Computed values

## NaAg3SnSe4 [P-43m]
GW (G₀W₀@HSE06) results
calculated band gap: 1.7 eV

## SiO2 [P6322], +2.4% uniaxial strain along [0001]
B1WC results
calculated band gap: 7.2 eV
measured: unstrained SiO2 (quartz, P3121): band gap = 9.0 eV (approximate)

## F₄La₂O₂Sr [I4/mmm]
GW (G₀W₀@HSE06) results
calculated band gap: 5.3 eV

## barium calcium niobium selenide Ba₂CaNbSe₆ [C2/m]
r2SCAN-L results
calculated band gap: 0.0 eV

## MgZrO3 [R-3c]
M05-2X results
calculated band gap: 9.1 eV

## AlB₂N₃ [Imm2]
evGW@r2SCAN results
calculated band gap: 4.9 eV

## ZrIrAl [P63/mmc]
vdW-DF-C09 results
calculated band gap: 0.0 eV

## magnesium zinc fluoride MgZn₂F₆ [P3̄1m]
DD-RSH-CAM results
calculated band gap: 11.7 eV

## intermetallic Rh₄GaAlSn₂ [Pmmm]
HSE12s results
calculated band gap: 0.0 eV

## scheelite-type BaO₄W, (001) in-plane biaxial strain of -1%
HSE06 results
calculated band gap: 6.4 eV

## Al₂As₅In₅Sb₂ [R3m]
r2SCAN results
calculated band gap: 0.0 eV

## aluminum indium gallium arsenide Al₂InGa₂As₅ [Cm], (010) biaxial strain, ε∥ = +2.4%, ε⊥ = 0
DD-PBE0 results
calculated band gap: 0.8 eV

## intermetallic CuGaAl [P4/nmm]
r2SCAN+SOC results
calculated band gap: 0.0 eV

## ordered SrBr₀.₇₅Cl₁.₂₅ [Pm]
r2SCAN results
calculated band gap: 5.6 eV

## tin oxide SnO₂ [C2/m]
DD-RSH-CAM results
calculated band gap: 4.6 eV
measured: SnO2 (tetragonal, P42/mnm): band gap = 3.6 eV

## PbSe2 [I4/mcm]
TPSS results
calculated band gap: 0.0 eV

## Al₂GeS [I4̄2d]
HSE06 results
calculated band gap: 1.8 eV

## intermetallic Ti₂Ir₃RhSn₂ [C222]
HSE06 results
calculated band gap: 0.0 eV

## ordered Sc₀.₅Al₀.₅N [Pmmm]
HSE06 results
calculated band gap: 1.7 eV

## intermetallic NbV₅Ir₂ [P4̄m2]
HSE06 results
calculated band gap: 0.0 eV

## ordered Mg₀.₅Cd₀.₅S [R3m], under 6 GPa
LDA results
calculated band gap: 2.2 eV

## intermetallic YScCu₂Ga₂ [P3̄m1]
HSE06 results
calculated band gap: 0.0 eV

## Pb2Ge3C [Cm], on the lattice of Sn2Ge3C
PBEsol results
calculated band gap: 0.0 eV

## silver zinc aluminum selenide AgZn₂AlSe₄ [I4̄2m]
GW (G₀W₀@r2SCAN) results
calculated band gap: 2.4 eV